We ran DFT-r2SCAN on Mn2TeSe2 (Immm) and found that its shear modulus G is 20.8 GPa, its modulus of elasticity in tension is 53.7 GPa, its negative ratio of transverse to axial strain is 0.29, its calculated density is 5.56 g/cm3, its bulk modulus (K) is 40.1 GPa and its elastic anisotropy index Aᵁ is 1.6. We ran r²SCAN+rVV10 on PtCa6Te2 (P-62m) and found that its d_NN(Ca–Pt) is 2.98 angstrom and its d_NN(Ca–Te) is 3.24 angstrom. We ran DFT-r2SCAN on MoNbTa (I4mm) and found that its formation energy from the elements is -0.13 eV/atom. When TlTiO(PO4) (Pna21) is calculated with DFT-r2SCAN, the mean Tl Bader volume is 28.8 Å3, the mean Ti Bader volume is 7.0 Å3, the mean P Bader volume is 2.8 Å3 and the mean O Bader volume is 14.5 Å3. When Ga2Ni2Ge (P-3m1) is calculated with DFT-r2SCAN (remark: metallic, and in good metals electrons carry most of the heat), the Wiedemann–Franz estimate of κ_e at T = 300 K is 54 W/m-K, the B/G is 2.00, the longitudinal elastic wave velocity (v_l) is 5.25 km s⁻¹, the transverse acoustic velocity is 2.88 km s⁻¹, the average sound velocity is 3.21 km s⁻¹, the Debye temperature is 399 K and the κ_L,min is 1.1 W/m-K. When Zn5AgRh4 (P4/mmm) is calculated with DFT-r2SCAN, the bulk modulus B_0 is 168 GPa. When EuFr2Cl4 (I4/mmm) is calculated with r²SCAN+rVV10, the effective mass of conduction electrons within the a–b plane is 0.39 m_e and the m_e*[001] is 0.42 m_e. When BeK4As2 (R-3m) is calculated with r²SCAN+rVV10, the pressure derivative of the band gap is 155 meV/GPa, the theoretical hydrostatic deformation potential of the gap (dE_g/dlnV) is -2.84 eV, the theoretical hydrostatic deformation potential of the lowest direct gap (dE/d ln V) is -2.94 eV and the bulk modulus (K) is 18.3 GPa. When AuPd6H3 (P1) is calculated with DFT-r2SCAN, the interband ε_2 at 3 eV is 8.9 and the interband ε_2 at 5 eV is 4.2. When HgNa6F8 (Fm-3m) is calculated with DFT-r2SCAN, the atomic volume is 13.6 A^3/atom. When Ba6IrPdAu2 (R3) is calculated with DFT-r2SCAN, the d_NN(Ba–Ir) is 3.04 angstrom, the d_NN(Ba–Pd) is 3.24 angstrom and the d_NN(Ba–Au) is 3.29 angstrom. When κ-Mo4Zr9S is calculated with DFT-r2SCAN, the unscreened Drude plasma energy is 2.03 eV, the lowest principal unscreened plasma frequency is 1.75 eV, the lowest plasmon energy ħω_pl is 18.37 eV, the α_s (opaque sample) is 40 %, the visible light transmittance of a 10 nm film is 17 % and the spectral extent of optical hyperbolicity is 0.00 eV. When Pd2Ca3Sr (C2/m) is calculated with r²SCAN+rVV10, the stiffness matrix element C11 is 41.0 GPa, the stiffness matrix element C12 is 21.0 GPa, the stiffness matrix element C13 is 17.4 GPa, the stiffness matrix element C22 is 46.2 GPa, the stiffness matrix element C23 is 23.4 GPa and the stiffness matrix element C33 is 42.2 GPa. We ran r²SCAN+rVV10 on AmCs2S3 (C2/m) and found that its N(E_F) including spin-orbit coupling is 0.47 per eV per atom. When CaMg2WN4 (Pmn21) is calculated with r²SCAN shifted to the HSE06 gap, the n(0) is 2.21, the electronic dielectric constant is 4.87, the refractive index n (λ = 589 nm) is 2.28, the optical anisotropy Δn in the long-wavelength limit is 0.014, the birefringence Δn at 589 nm is 0.015 and the constringence is 22. When AgPuS2O8 (C2/m) is calculated with r²SCAN+U, the magnitude of m_s(Pu) with SOC is 4.36 μB and the total spin mag. moment incl. SO coupling is 4.87 μB per formula unit. We ran r²SCAN with spin–orbit coupling on C15H18BrNO3 (P21) and found that its magnitude of the valence-band spin splitting is 0.00 meV and its magnitude of the conduction-band spin splitting is 0.00 meV. We ran r²SCAN+U on K2Ce2CoO6 (C2/m) and found that its average spin moment per Co atom including induced moments is 3 μB. We ran DFT-r2SCAN on Sn2AlBa8 (C2/m) and found that its average Bader charge of Ba is 0.87 e, its average Bader charge of Al is -2.42 e and its average Bader charge of Sn is -2.26 e. When CuPdHf (P4/nmm) is calculated with DFT-r2SCAN, the d_NN(Hf–Cu) is 2.68 angstrom and the d_NN(Hf–Pd) is 2.72 angstrom. When Zr2FeS4 (Cm) is calculated with r²SCAN shifted to the HSE06 gap, the theoretical optical absorption onset relative to E_g is 0.11 eV, the direct-transition absorption onset at α = 10 × 10⁴ cm⁻¹ is 1.22 eV, the α at 589 nm (direct transitions only) is 39 per μm and the ideal solar cell efficiency for a 0.5 μm thick absorber with direct absorption only is 20.6 %. When Ga2Na2O3 (C2/m) is calculated with DFT-r2SCAN, the conduction-band effective mass is 0.36 m_e. We ran r²SCAN+rVV10 on Au3La4Sb8 (P-4m2) and found that its R at λ = 450 nm is 50 %, its R at λ = 550 nm is 50 %, its R at λ = 633 nm is 47 % and its R at λ = 650 nm is 46 %. We ran r²SCAN shifted to the HSE06 gap on SrCaF4 (P4/mmm) and found that its n(0) is 1.46, its electronic dielectric constant is 2.14, its refractive index n (λ = 589 nm) is 1.47, its optical anisotropy Δn in the long-wavelength limit is 0.001, its birefringence Δn at 589 nm is 0.001 and its constringence is 110. We ran DFT-r2SCAN on Y4SnN3 (P63/mmc) and found that its L* (CIELAB colour) is 68, its CIE a* is 0.00, its CIE 1976 b* coordinate is 7 and its metric chroma C*_ab is 7. We ran DFT-r2SCAN on Pd15NiFe4 (P4/mmm) and found that its site-resolved magnetic moment (Ni) is 1.15 μB. We ran r²SCAN+rVV10 on TiZrTe4 (C2/m) and found that its Te 5p-band center vs. E_F (occupied states) is -2.75 eV. We ran DFT-r2SCAN on Zn2MgSc (P63/mmc) and found that its volume-normalised absorption cross-section of a small spherical particle in water over 400–700 nm is 16 μm²/μm³ and its volume-normalised absorption cross-section of a small spherical particle in water over 700–1350 nm is 5.2 μm²/μm³. We ran DFT-r2SCAN on Sc4GeBiSe2 (P2/m) and found that its atomic volume is 22.3 A^3/atom. When MoV2 (I4/mmm) is calculated with DFT-r2SCAN, the plasma energy ħω_p is 6.87 eV, the Fermi velocity v_F (rms) is 4.49 ×10⁵ m/s, the interconnect figure of merit ρλ is 5.27 ×10⁻¹⁶ Ω m², the plasma frequency along the direction where it is lowest is 6.18 eV, the maximum plasma energy ħω_p is 7.19 eV and the figure of merit ρλ along the optimal transport axis is 4.80 ×10⁻¹⁶ Ω m². When Sc6Ir7Ga16 (Fm-3m) is calculated with DFT-r2SCAN, the interband ε_2 at 0.5 eV is 82, the interband ε_2 at 0.75 eV is 44, the interband ε_2 at 1 eV is 49, the interband ε_2 at 1.25 eV is 32, the interband ε_2 at 1.5 eV is 22 and the interband ε_2 at 2 eV is 18. We ran r²SCAN+rVV10 on Bi4Eu3Li4 (Immm) and found that its theoretical energy gap is 0.00 eV.